HSE06 hybrid DFT run on barium strontium indium nitride (BaSr3In4N4) (space group I4mm) finished: mean atomic volume = 21.6 Å³ per atom